First-principles data

non-crystalline In–Ga–Zn oxide with [In]:[Ga]:[Zn] = 1:3:2, O atom (neighbours Ga at 1.85 Å (which has 4 O), Zn at 1.88 Å (4 O), Ga at 1.92 Å (4 O)), melt-quench model no. 8, without defects, 1 eV smearing, energy calibration from the experimental ZnO peak position by LAK with a full core hole on r2SCAN geometries (remark: not checked against measurements; a learned potential made the glass) => O K-edge absorption cross section at the 1st of 3 peaks 1.43 Mb, absolute height of the 2nd of 3 peaks in the oxygen K-edge absorption spectrum 0.87 Mb, O K-edge XANES peak cross-section (peak 3 of 3) 0.38 Mb
Si(100)-(2×1) with the dangling bond of every dimer atom saturated by one H, C atom (in C5H5Mn; bonded to H, 2 C and Mn; one of 5 alike) of the adsorbed product of the step Si-H* + MnCp2 → Si-Mn(C5H5)* + CpH, adsorption density 0.85 nm⁻² by HSE06 ΔSCF on r2SCAN+rVV10 geometries (remark: its lab check passed, but had no case like this; the product may have lower forms) => C 1s binding energy (referenced to the vacuum level of the adsorbate-free surface, calibrated to one measured line) 289.74 eV